Calculated properties

[r²SCAN, corrected for spin-orbit coupling] Ni2NbSn in Fm-3m: E_form = -0.20 eV atom⁻¹
[B3LYP] orthorhombic α-CuSCN: E_form = 0.08 eV atom⁻¹
[GGA-PBE] L21 InZrPd2: E_form = -0.70 eV atom⁻¹
[revTPSS] B2 CsI: E_form = -1.62 eV atom⁻¹; vs expt.: formation enthalpy = -342 kJ/mol (298 K)